Compound  Case  Functional  Remark  ¹⁷O C_Q [MHz]
melt-quenched amorphous InGaZnO4 (quench rate 3 K/ps)  O atom (bonded to 2 Ga and 1 Zn; 3.48 Å from the defect) at an O vacancy (charge +2; the missing O was bonded to 1 In and 2 Ga; nearest metals Ga at 2.2 Å, In at 2.5 Å, Ga at 2.7 Å, Ga at 3.2 Å and In at 3.7 Å)  LAK on r2SCAN geometries  such values missed their lab check; a learned potential made the glass; includes a lasting rearrangement of the glass  4.57